Computed values

The reaction Ti(NMe2)4 → C8H23N4Ti* + H* (by C-H scission; Ti(NMe2)4 = tetrakis(dimethylamido)titanium) on bare Mo(110) slab (1.12 nm² surface unit cell) was studied in optB88-vdW//r²SCAN+rVV10 (remark: r2SCAN+rVV10 missed its lab check on barriers), where its transition-state energy relative to the adsorbed state equals 0.45 eV and its ETS − E(separated reactants) equals -2.66 eV.
The reaction [C2H3O2]* + AlMe2(OiPr) → Me* + [C2H3O2]AlMe(OiPr) (AlMe2(OiPr) = isopropoxodimethylaluminium) at a full inhibitor layer of acetic acid (bound by AcOH + OH* → C2H3O2* + H2O; 3.4 per nm²) on a-SiO2 (4.1 OH/nm²) (supercell area 1.45 nm², p_gas = 10 Pa) was studied in transition-state theory on HSE06-D3(BJ)//r²SCAN+rVV10 (remark: not checked against measurements; an unconfirmed saddle; one patch of a glass that a learned potential made; the slab has a lower form; with estimated vibrations), where its log10 of the net turnover frequency in s⁻¹ at 150 °C, neglecting competing reactions equals -8.4, its log10 of the net turnover frequency in s⁻¹ at 250 °C, neglecting competing reactions equals -7.2 and its log10 of the net turnover frequency in s⁻¹ at 350 °C, neglecting competing reactions equals -6.6.